First-principles data

With PET-MAD-S 1.6 (machine-learned potential), we obtain for Nb6AsPS12 [Pm] (remark: doubtful: the cell and its end members may not have kept one structure) an alloy formation enthalpy from the P21/m parent compounds Nb3AsS6 and Nb3PS6 of 0.904 meV/atom.